{"formula": "orthorhombic Au5Hf (010)", "sg": "Cmmm, orthorhombic", "case": "18.1 Å slab", "xc": "HSE06", "work function Φ [eV]": 4.92}
{"formula": "cubic CrFeSi (110)", "sg": "F-43m, cubic", "case": "5.6 Å slab", "xc": "MS2", "remark": "doubtful", "work function Φ [eV]": 4.68}
{"formula": "rhombohedral Ag6Au8Pt (10-11)", "sg": "R-3, rhombohedral", "case": "11.7 Å slab", "xc": "v2-sregTM", "work function Φ [eV]": 4.57}
{"formula": "hexagonal LaPbPd (10-10)", "sg": "P-62m, hexagonal", "case": "20.1 Å slab", "xc": "r²SCAN", "work function Φ [eV]": 2.87}
{"formula": "Mg3La3Pt2Pd", "sg": "P-62m", "case": "(10-10) surface, 19.8 Å film", "xc": "HSE06", "work function Φ [eV]": 2.68}
{"formula": "Ti2WMoC4", "sg": "C2/m", "case": "(010) surface, 7.6 Å film", "xc": "GGA-PBEsol", "work function Φ [eV]": 4.20}
{"formula": "Rh4Ni5", "case": "(100) film, about 8 Å thick ({110} on the underlying cubic axes), with Fe for the outermost Ni", "xc": "GGA-PBEsol", "work function Φ [eV]": 4.39}
{"formula": "orthorhombic AgAu3Sn2 (010)", "sg": "Cmcm, orthorhombic", "case": "7.6 Å slab", "xc": "r2SCAN+SOC", "work function Φ [eV]": 4.16}
{"formula": "tetragonal CaO2Y2 (101)", "sg": "I4/mmm, tetragonal", "case": "11.3 Å slab", "xc": "LDA", "work function Φ [eV]": 2.68}
{"formula": "cubic CoRuSc2 (110)", "sg": "Fm-3m, cubic", "case": "6.6 Å slab", "xc": "GGA-PBEsol", "work function Φ [eV]": 4.24}
{"formula": "tetragonal GaRh2Ta (110)", "sg": "P4/mmm, tetragonal", "case": "4.1 Å slab", "xc": "HISS+SOC", "remark": "doubtful", "work function Φ [eV]": 4.49}
{"formula": "monoclinic Nb10Ta (110)", "sg": "C2/m, monoclinic", "case": "9.6 Å slab", "xc": "r²SCAN", "work function Φ [eV]": 3.50}
{"formula": "monoclinic Al8W3 (100)", "sg": "C2/m, monoclinic", "case": "13.4 Å slab", "xc": "HSE06", "work function Φ [eV]": 4.11}
{"formula": "orthorhombic BaCa2Sn (001)", "sg": "Cmcm, orthorhombic", "case": "13.5 Å slab", "xc": "GGA-PBEsol", "work function Φ [eV]": 2.40}
{"formula": "tetragonal GaTi3Zn2 (110)", "sg": "P4/mmm, tetragonal", "case": "5.9 Å slab", "xc": "LDA", "work function Φ [eV]": 3.66}
{"formula": "monoclinic Ag2Ba3Sn2 (010)", "sg": "C2/m, monoclinic", "case": "9.9 Å slab", "xc": "r²SCAN", "work function Φ [eV]": 2.61}